r2SCAN+rVV10 predicts that Cu2ZnSnTe3Se (space group Cm) has a V/N of 27 Å³ per atom.